Calculated properties

| Crystal | Symmetry | Case | Theory | Remark | Result |
|---|---|---|---|---|---|
| ZrHf5C2P2 | Amm2 | +3% biaxial strain in the (100) plane, other dimensions held | r2SCAN-L | - | density of states within about 0.2 eV of the Fermi level 0.392 states/eV per atom |
| sodium nickel chloride Na2NiCl5 | I4mm | - | r²SCAN | doubtful | hole mass (harmonic mean over directions) 3.096 m_e |